Computed values

* MgLaRhGe<sub>2</sub> (I-4m2, no. 119), Ba at the La position, 1 out of 5: HISS electronic density of states near the Fermi level (within about 0.4 eV) 0.374 states/eV per atom
* CaPdRhGe<sub>2</sub> (I-4m2, no. 119), neutral vacant Ge site, 25-atom simulation cell: TASK electronic density of states near the Fermi level (within about 0.4 eV) 0.466 states/eV per atom